compound, symmetry, system, functional, remark, substitution energy [eV]
LaY₂Ni₉, #12, "Co_{Ni} (site 3 of 3), 1 in 27", DFT-PBEsol, -, 0.40
A15 Mo3Al, Pm-3n, "Bi substituting for Mo, 1 in 24", PET-OMat-S (machine-learned potential), -, 3.38
Y₂Ni₄GeSb₃, #115, "Bi_{Sb} (4-fold site), 1 in 12", DFT-PBEsol, -, 0.99
SrNi3Al2, P6/mmm, "Ge substituting for Al, 1 in 12", DFT-PBEsol, -, -0.23
In₄NAs₃, #38, "Ge_{As} (site 1 of 2), 1 in 12", DFT-r2SCAN, -, 1.36
barium indium oxide (Ba₂In₂O₅), #12, "Mg_{In}, 1 in 8", DFT-r2SCAN, -, -0.40
SnGeSi6, Amm2, "C substituting for Ge, 1 in 4", DFT (LDA), -, 1.88
HfNbZn₂, #123, "Sc_{Hf}, 1 in 8", DFT-PBEsol, -, -0.05
Ga₃AlPSb₃, #38, "Se_{Sb} (next to 4 Ga), 1 in 12", BLYP+D3, doubtful: it includes the strain energy of another functional's geometry, -0.58
Bi2Te, P-3m1, "Sb substituting for Bi (site 2 of 3), 1 in 24", MACE-MPA-0+D3(BJ) (machine-learned potential), -, 0.27
AgZn₂GaSe₄, #6, "Ge_{Ga}, 1 in 4", DFT-HSE06, doubtful: it includes the strain energy of another functional's geometry, 1.78
MgScSe₂, #160, "Cl_{Se} (site 1 of 2), 1 in 14", DFT-HSE06, "doubtful: the cells may differ in a second way, such as a distortion that only some of them made, so their differences needn't come from the stated change", 0.62
pyrite-type plumbic oxide, #205, "Hf_{Pb}, 1 in 8", DFT (LDA), doubtful: it includes the strain energy of another functional's geometry, -8.06
ZrNbAlC, #186, "In_{Al}, 1 in 8", DFT-r2SCAN, -, 0.08
Ba₂Zn₄InGe₃, #115, "Si_{In}, 1 in 4", DFT-PBEsol, -, 0.12
Ba₂Bi₂O₇, #74, "Cs_{Ba} (site 2 of 2), 1 in 8", optB88-vdW, doubtful: it includes the strain energy of another functional's geometry, 4.87